LaIr2AlB (Cmcm) by r2SCAN => mean Bader basin volume V_Bader of La 20.0 Å³, mean Bader basin volume V_Bader of Ir 25.3 Å³, mean Bader basin volume V_Bader of Al 6.3 Å³, mean Bader basin volume V_Bader of B 9.5 Å³